Calculated properties

| crystal | space group | functional | remark | E_form [eV atom⁻¹] |
|---|---|---|---|---|
| tetragonal Ga₄AlN₅ | I4̄ | PBEsol | - | -0.76 |
| tetragonal Mn₂Au₃Cu | P4/mmm | WC | doubtful: it includes the strain energy of another functional's geometry | -0.04 |
| chalcopyrite MgGeAs₂ | - | r2SCAN-L | - | -0.34 |
| trigonal Ta₂CN | P3̄m1 | SevenNet-l3i5 (machine-learned potential) | - | -0.54 |